Compound, Case, Functional, Remark, Result
hydrogen-terminated Si(001)-2×1 surface, "reaction GeH3SiH3(g) + H* → GeH3* + SiH4(g) (exchange with a surface group; the molecule's Ge atom gives one of its own H atoms to the leaving group, and takes the surface's) at a surface Si atom, slab area 2.36 nm² per cell", HSE06-D3(BJ)//r²SCAN+rVV10, not checked against measurements, "activation barrier (from the adsorbed state) 1.66 eV; transition-state energy (relative to the separated reactants) 1.13 eV; reverse barrier (from the adsorbed products) 1.74 eV; overall barrier (largest rise from any state to a later one, desorption included) 1.66 eV"
(CH3)2NNH2 adsorbed on Ru(0001) precovered with 2.0 CH2CHCHCH2 per nm², 1.02 nm² cell, rev-vdW-DF2, -, net Bader charge on the adsorbate 0.10 e; work function change on adsorption -0.91 eV; highest harmonic wavenumber of the adsorbate 3295 cm-1
reaction Ti(N(CH3)2)2Cl2* → Ti(N(CH3)2)2Cl* + Cl* on Al-terminated Al3Ti(110) precovered with 17.9 Ti per nm², cell cross-section 1.4 nm^2, rev-vdW-DF2, the surface itself rearranges; the program warned about an electronic state; the layer rearranges into a lower form than its reference, Ti-Cl distance in the transition state (breaking bond) 3.25 Å; magnitude of the transition state's imaginary frequency (rigid slab) 68 cm-1; net Bader charge on the adsorbate in the transition state -2.04 e; zero-point correction to the forward barrier -0.01 eV
"freestanding HfO2 membrane with (110) faces and 8 cation layers, derived from the polar oIII polymorph (Pca2_1)", "polar c axis, 1 O adsorbed as peroxide per 36 Å² cell on each surface", one-shot HSE06 on r²SCAN+rVV10 orbitals and geometries, not checked against measurements; the k-mesh can miss a band edge, ionisation energy (mean of both faces) 7.20 eV; electron affinity (mean of both faces) 2.52 eV; calculated band gap (counting any surface states) 4.67 eV